Computed values

diamond cubic silicon (Fd-3m), complex of a substitutional Sn impurity and a substitutional N impurity, charge-state-specific ground-state geometry; DD-r2SCAN; relaxation volume at charge +1, Fermi level at the top of the valence band: -13.2 Å^3; relaxation volume for q = +1, EF at the CBM: -16.0 Å^3; gradient of formation energy against tensile biaxial strain, (001) plane, charge +1, p-type limit (EF at VBM): 104 meV/%; strain derivative of the defect formation energy for uniaxial stress along [110] (tensile strain positive), charge state +1, EF at the VBM, minimum over defect orientations: 40 meV/%; upper limit over orientations of the formation energy vs. tensile strain slope, uniaxial stress along [110], charge +1, Fermi energy at the valence band edge: 57 meV/%
the reaction MoO((CH3)3CN)* → MoO* + (CH3)3CN* on Mo(321); optB88-vdW//rev-vdW-DF2 (remark: the same calculation in rev-vdW-DF2 missed its lab check); forward barrier Ea,fwd, referenced to the adsorbed reactant: 0.74 eV
gas-phase dissociative electron attachment e⁻ + Sn(OtBu)3 → Sn(OtBu)2 + OtBu⁻; ωB97M-V//ωB97X-D3(BJ) (remark: not checked against measurements); thermochemical threshold at 0 K: -0.31 eV
α-quartz SiO2 (P3221), Se on O's site, net spin 2 μB at charge +2 and 1 μB at charge +1, in a metastable form at charge +2; DD-r2SCAN; mass-weighted atomic displacement between the relaxed +2 and +1 charge states: 9.02 amu^½ Å; ΔR_max between charge states +2 and +1: 1.16 Å
free pair of neutral helium and arsenic atoms, energies in the center-of-mass system, collision at zero impact parameter, lowest state found; scalar-relativistic LDA (remark: not checked against measurements); closest-approach distance at 1 eV: 1.918 Å; closest-approach distance at 3 eV: 1.357 Å; closest-approach distance at 10 eV: 1.048 Å; closest-approach distance at 30 eV: 0.820 Å; closest-approach distance at 100 eV: 0.586 Å; closest-approach distance at 300 eV: 0.3875 Å
*Mo(OH) → *MoO + *H on Mo5Si3(110) (Si-terminated); optB88-vdW//rev-vdW-DF2 (remark: this method puts whole depositions too far uphill); energy change of the surface reaction, each species adsorbed on its own: -0.25 eV
H loss from CH2CH* to give CH2C* and H* on the Si-terminated (10-11) facet of hexagonal-phase MoSi2; rev-vdW-DF2; breaking C-H bond distance at the TS: 1.59 Å; ν_imag of the transition state (magnitude, slab frozen): 1081 cm⁻¹; net adsorbate charge at the transition state from Bader analysis: -1.41 e; ΔZPE‡ (forward): -0.18 eV
ionizing electron–Zr(SH)2 collision producing Zr(SH) + SH⁺ + 2e in the gas phase; PBE0-D3(BJ)//ωB97X-D3(BJ) (remark: not checked against measurements; a ground state's spin is unsure); thermochemical threshold at 0 K: 14.39 eV
the gas-phase reaction Al(CH3)3 → Al(CH2)(CH3) + CH4; PBE0-D3(BJ) (remark: not checked against measurements); ΔH_rxn at 298 K: 262.9 kJ/mol; reaction entropy at 298 K and 1 bar: 130 J/(mol K)
ClF3 on fluorinated α-Al2O3(0001) with 15.3 bridging F/nm², not dissociated, surface concentration 0.73E14 cm-2; rev-vdW-DF2//r2SCAN+rVV10 (remark: not checked against measurements); adsorption energy (negative if bound): -0.20 eV
gas-phase dissociation AlMeCl2⁺ → AlMeCl + Cl⁺; ωB97M-V//ωB97X-D3(BJ) (remark: not checked against measurements); dissociation energy at 0 K: 7.93 eV
bare (110) face of NiAl, Cl atom (bonded to Al and 2 Ni of the surface) of reacted MoOCl4 (split into Cl3MoO (on Al and Ni) and Cl (on Al and Ni)), θ = 1.08 nm⁻²; PBEsol ΔSCF on r2SCAN+rVV10 geometries (remark: its lab check passed, but had no case like this; other products may be lower); Cl 2p3/2 core-electron binding energy (CEBE) from EF on a scale anchored to one measured line: 199.00 eV
bare (100) face of TiN, reaction Ru(EtCp)(dmpd) → Ru(EtCp)* + dmpd* (Ru(EtCp)(dmpd) = (2,4-dimethylpentadienyl)(ethylcyclopentadienyl)ruthenium) at a full inhibitor layer of butanethiol (bound by BuSH → C4H9S* + ½ H2; 5.6 per nm²), less one molecule per cell,, supercell area 1.78 nm², p_gas = 10 Pa; transition-state theory on rev-vdW-DF2//r2SCAN+rVV10 (remark: not checked against measurements; from a constrained structure, not a true saddle; its electronic state is in doubt; the final products' energy is unknown; the inhibitors move aside, over an unknown barrier; the reference layer relaxed to a lower form; with estimated vibrations); log10 of the net rate per site in s⁻¹ at 150 °C, for this reaction in the absence of competing ones: -99.7; log10 of the net rate per site in s⁻¹ at 250 °C, for this reaction in the absence of competing ones: -81.0; log10 of the net rate per site in s⁻¹ at 350 °C, for this reaction in the absence of competing ones: -68.2
beta-silicon nitride, Fe at an interstitial site, charge +2, spin 2, about Ci symmetry, nucleus: N with 3 Si at 1.76 to 1.78 Å and 1 Fe at 2.38 Å, 2.38 Å from the atom with the most spin, mean of 6 alike; HSE06; isotropic hyperfine parameter A_iso of ¹⁴N: 2.48 MHz; dipolar hyperfine coupling T of ¹⁴N (A∥ = A_iso + 2T): 0.79 MHz; ¹⁴N NQCC: -1.17 MHz; asymmetry parameter of the electric-field-gradient (EFG) tensor: 0.23; net spin within the atom's Voronoi cell: 0.035 electrons; local s-channel spin population (PAW-sphere projection): 0.004 electrons
amorphous Ga-Zn mixed oxide with a molar Ga-to-Zn ratio of 5:1, Ga atom (bonded to 5 O; 3.89 Å from the defect) at an O vacancy holding one H (charge -1; as H on metal; the missing O was bonded to 2 Ga and 2 Zn; nearest metals Ga at 1.4 Å, Ga at 1.7 Å, Ga at 2.1 Å, Ga at 3.0 Å and Ga at 3.6 Å); HSE06 on r2SCAN geometries (remark: such values missed their lab check; a learned potential made the glass; metals trap two of the electrons, and in HSE06 such forms are almost never as stable as charge +1); ⁷¹Ga QCC (C_Q): 14.0 MHz
5-layer stack of BN in Ab Ca Ac Cb Bc stacking, stacking written from the bottom layer up, anion sites capitalized; r2SCAN+rVV10 (remark: not checked against measurements); energy of the top of the valence band measured from the vacuum level on the upper side, at 0.93 of the distance from Γ to K: -5.988 eV; fraction of the VBM probability density in layer 1 from the bottom: 6 %; fraction of the VBM probability density in layer 2 from the bottom: 45 %; fraction of the VBM probability density in layer 3 from the bottom: 43 %; fraction of the VBM probability density in layer 4 from the bottom: 5 %; fraction of the VBM probability density in layer 5 from the bottom: 1 %